crystal & space group & case & method & distance between the In-Bi neighbours that the load stretches most (at 31.5% shear strain) [Å] & distance between the In-Bi neighbours that the load stretches most (at 35% shear strain) [Å] & distance between the In-Bi neighbours that the load stretches most (at 38.5% shear strain) [Å] & distance between the In-Bi neighbours that the load stretches most (at 42% shear strain) [Å] \\
\hline
indium monophosphide & F-43m, cubic & ordered alloy formed by replacing 1 out of every 8 P atoms with Bi, neutral In8P7Bi supercell, space group F-43m, (111)[11-2] shear, all other stress components relaxed & r2SCAN meta-GGA & 2.899 & 2.938 & 2.974 & 3.009 \\